When interstitial Ti in beta-Si3N4 (P63/m) (in its lowest form at each charge) is calculated with HSE (remark: not checked against measurements), the (2+/+) thermodynamic transition level above the valence band edge is 2.78 eV, the ∂(ε(+2/+1) − E_VBM)/∂P is 0 meV/GPa and the pressure derivative of the (+2/+1) level depth below the conduction-band minimum is 14 meV/GPa.
We ran HISS on S on O's site in monoclinic ZrO2 (P21/c) (on the O site with 3 Zr neighbours at a mean 2.09 Å, net spin 1 μB at charge +3 and 0 μB at charge +2, in a metastable form at charge +2) (remark: it has rearranged away from the named sites; one charge is never the lowest (negative U); this method missed its lab check) and found that its (3+/2+) thermodynamic transition level above the valence band edge is 1.48 eV and its (3+/2+) thermodynamic transition level below the conduction band edge is 4.65 eV.
We ran r2SCAN with HSE06 band edges on substitutional C on the O site (CO) in tetragonal HfO2 (P42/nmc, no. 137) (remark: an unsure finite-size correction; the host's gap may be too narrow) and found that its (6+/2-) thermodynamic transition level above the valence band edge is 3.28 eV and its (6+/2-) thermodynamic transition level below the conduction band edge is 3.08 eV.
When a complex of a vacant As site and substitutional C on the As site (VAs–CAs) in zinc-blende GaAs (ground-state configuration in each charge state) is calculated with r²SCAN (remark: the pair may not be bound), the (0/2-) thermodynamic transition level above the valence band edge is 0.88 eV, the ∂(ε(0/-2) − E_VBM)/∂P is -43 meV/GPa and the pressure derivative of the (0/-2) level depth below the conduction-band minimum is 153 meV/GPa.
We ran G0W0@r2SCAN + r2SCAN relaxation energies on interstitial Cl (Cl_i) in tetragonal HfSiO4 (I41/amd, no. 141) (remark: a lower state may be missing; a charge may not be stable; the host's gap may be too narrow; not converged with the cell's size; not checked against measurements) and found that its (+/0) thermodynamic transition level above the valence band edge is 3.06 eV.
We ran DD-r2SCAN on a complex of interstitial Fe and Al at a substitutional site (Fe_i–Al_Si) in diamond cubic Si (Fd-3m, no. 227) (ground-state configuration in each charge state) and found that its (+/0) thermodynamic transition level above the valence band edge is 0.13 eV, its ∂(ε(+1/0) − E_VBM)/∂P is -11 meV/GPa and its pressure derivative of the (+1/0) level depth below the conduction-band minimum is -6 meV/GPa.
We ran DD-r2SCAN on a complex of an O self-interstitial and interstitial H (O_i–H_i) in low quartz (SiO2) (net magnetization 1 μB (q = 0), 0 μB (q = -1), metastable geometry for q = -1) and found that its (0/-) thermodynamic transition level above the valence band edge is 4.82 eV and its (0/-) thermodynamic transition level below the conduction band edge is 5.76 eV.
When substitutional C on the O site (CO) in B-Ta2O5 (C2/c, no. 15) (8f position, CN = 2 (Ta), average neighbour distance 1.92 Å) is calculated with DD-RSH-CAM (remark: an unsure finite-size correction), the (6+/4+) thermodynamic transition level above the valence band edge is 3.58 eV and the (6+/4+) thermodynamic transition level below the conduction band edge is 2.07 eV.
When interstitial H (H_i) in diamond-cubic Ge (ground-state configuration in each charge state) is calculated with r²SCAN, the (+/-) thermodynamic transition level above the valence band edge is 0.27 eV, the ∂(ε(+1/-1) − E_VBM)/∂P is -26 meV/GPa and the pressure derivative of the (+1/-1) level depth below the conduction-band minimum is 72 meV/GPa.
When interstitial As (As_i) in monoclinic HfZrO4 (P21, no. 4) (alloy with an ordered atomic arrangement) is calculated with DD-RSH-CAM (remark: a lower state may be missing; the guest may have taken a host atom's site; this method missed its lab check), the (-/3-) thermodynamic transition level above the valence band edge is 4.51 eV and the (-/3-) thermodynamic transition level below the conduction band edge is 2.23 eV.
We ran HISS on C on O's site in beta-Ga2O3 (C2/m) (on the O site with 3 Ga neighbours at a mean 1.91 Å, net spin 1 μB at charge +3 and 0 μB at charge +2, in a metastable form at charge +3) (remark: it has rearranged away from the named sites; one charge is never the lowest (negative U); this method missed its lab check) and found that its (3+/2+) thermodynamic transition level above the valence band edge is 2.27 eV and its (3+/2+) thermodynamic transition level below the conduction band edge is 3.12 eV.
We ran HSE on interstitial Ni (Ni_i) in orthorhombic Ta3N5 (Cmcm, no. 63) (remark: a lower state may be missing; less sure for a partly filled d or f shell; this method missed its lab check) and found that its (2+/+) thermodynamic transition level above the valence band edge is 1.19 eV and its (2+/+) thermodynamic transition level below the conduction band edge is 1.08 eV.
When Hf-site vacancy in a freestanding monolayer of the 1T polytype of HfS2 is calculated with dielectric-dependent range-separated hybrid r2SCAN (remark: such values missed their lab check), the (0/2-) thermodynamic transition level above the valence band edge is 1.98 eV, the (0/2-) thermodynamic transition level below the conduction band edge is 1.07 eV and the (0/-2) charge transition level relative to the vacuum level is -5.51 eV.
We ran dielectric-dependent range-separated hybrid r2SCAN on free-standing 2H-phase WSe2 monolayer with one Se atom replaced by OH (remark: such values missed their lab check) and found that its (+/0) thermodynamic transition level above the valence band edge is 1.70 eV, its (+/0) thermodynamic transition level below the conduction band edge is 0.88 eV, its (+1/0) charge transition level relative to the vacuum level is -4.07 eV, its (0/-) thermodynamic transition level above the valence band edge is 2.18 eV, its (0/-) thermodynamic transition level below the conduction band edge is 0.40 eV and its (0/-1) charge transition level relative to the vacuum level is -3.59 eV.
When substitutional La on the B site (LaB) in h-BN is calculated with G0W0@r2SCAN + r2SCAN+rVV10 relaxation energies (remark: the carriers may be the host's own; less sure for a partly filled d or f shell; the host's gap may be too narrow; not converged with the cell's size; not checked against measurements), the (+/0) thermodynamic transition level above the valence band edge is 1.13 eV and the (0/-) thermodynamic transition level above the valence band edge is 5.57 eV.
When nickel adatom on a single layer of GaS in vacuum, with no substrate is calculated with dielectric-dependent range-separated hybrid r2SCAN (remark: the same atoms are lower as another defect; such values missed their lab check), the (0/-) thermodynamic transition level above the valence band edge is 3.69 eV, the (0/-) thermodynamic transition level below the conduction band edge is 0.60 eV and the (0/-1) charge transition level relative to the vacuum level is -3.65 eV.
When substitutional Pd on the Si site (PdSi) in orthorhombic Si2ON2 (Cmc21, no. 36) is calculated with DD-RSH-CAM (remark: less sure for a partly filled d or f shell; the carriers may be the host's own; a charge may not be stable; the host's gap may be too wide), the (2+/+) thermodynamic transition level above the valence band edge is 0.79 eV and the (2+/+) thermodynamic transition level below the conduction band edge is 7.32 eV.
We ran HSE on Ti adatom on freestanding monolayer 1T-ZrSe2 (remark: a charge is only barely stable; such values missed their lab check) and found that its (0/-) thermodynamic transition level above the valence band edge is 1.17 eV, its (0/-) thermodynamic transition level below the conduction band edge is 0.04 eV, its (0/-1) charge transition level relative to the vacuum level is -5.01 eV, its (-/2-) thermodynamic transition level above the valence band edge is 1.42 eV, its (-/2-) thermodynamic transition level below the conduction band edge is -0.21 eV and its (-1/-2) charge transition level relative to the vacuum level is -4.76 eV.
We ran DD-RSH-CAM on interstitial Mo (Mo_i) in monoclinic InAl7N8 (Cm, no. 8) (alloy with an ordered atomic arrangement) (remark: a lower state may be missing; less sure for a partly filled d or f shell; this method missed its lab check) and found that its (4+/3+) thermodynamic transition level above the valence band edge is 0.90 eV, its (4+/3+) thermodynamic transition level below the conduction band edge is 4.33 eV, its (3+/2+) thermodynamic transition level above the valence band edge is 2.33 eV, its (3+/2+) thermodynamic transition level below the conduction band edge is 2.89 eV, its (2+/+) thermodynamic transition level above the valence band edge is 3.24 eV and its (2+/+) thermodynamic transition level below the conduction band edge is 1.99 eV.
When substitutional Nb on the Al site (NbAl) in α-Al2O3 (R-3c, no. 167) (ground-state configuration in each charge state) is calculated with r²SCAN (remark: not checked against measurements), the (+/0) thermodynamic transition level above the valence band edge is 3.99 eV, the ∂(ε(+1/0) − E_VBM)/∂P is 7 meV/GPa and the pressure derivative of the (+1/0) level depth below the conduction-band minimum is 43 meV/GPa.
We ran HSE on an oxygen–indium divacancy (VO–VIn) in monoclinic InGaZnO4 (P2/m, no. 10) (ordered cations, In-site coordination 6 O (2.19 Å mean) and O-site coordination 3 In + 1 Zn (2.12 Å mean), magnetic moment 2 μB at charge +1 and 1 μB at charge 0) (remark: one charge is never the lowest (negative U)) and found that its (+/0) thermodynamic transition level above the valence band edge is 0.43 eV and its (+/0) thermodynamic transition level below the conduction band edge is 2.59 eV.
We ran r2SCAN+rVV10 with HSE06 band edges on Ru on In's site in zinc-blende InP (F-43m) (remark: less sure for a partly filled d or f shell; a charge may not be stable) and found that its (0/-) thermodynamic transition level above the valence band edge is 1.41 eV and its (0/-) thermodynamic transition level below the conduction band edge is 0.01 eV.
We ran HSE on interstitial Ta (Ta_i) in YAG (Y3Al5O12) (remark: a lower state may be missing; spin-orbit coupling matters here, and is left out; less sure for a partly filled d or f shell; an unsure finite-size correction; the host's gap may be too narrow; this method missed its lab check) and found that its (5+/4+) thermodynamic transition level above the valence band edge is 2.95 eV and its (5+/4+) thermodynamic transition level below the conduction band edge is 3.34 eV.
We ran HSE on a complex of a vacant Ge site and substitutional Sb on the Si site (VGe–SbSi) in zinc-blende SiGe (ordered alloy, total magnetic moment 1 μB for q = 0 and 0 μB for q = -1) (remark: the same atoms are lower as another defect; may be a broken-symmetry spin state; it has rearranged away from the named sites) and found that its (0/-) thermodynamic transition level above the valence band edge is 0.69 eV and its (0/-) thermodynamic transition level below the conduction band edge is 0.40 eV.